Calculated properties

According to DFT-LDA, In3 P1 Sb2 [Imm2, no. 44] has a shear modulus (Hill average) of 25.28 GPa, a Young's modulus (Hill average) of 65.41 GPa, a Poisson's ratio (Hill average) of 0.294, a Vickers hardness (empirical estimate) of 3.818 GPa, a longitudinal speed of sound in a polycrystal of 3.927 km/s and a transverse speed of sound in a polycrystal of 2.123 km/s. At the DFT-LDA level, VCr2 [Fd-3m] shows a density of states within about 0.4 eV of the Fermi level of 1.227 states/eV per atom and a highest zone-centre vibration of the computed cell of 486.6 cm⁻¹.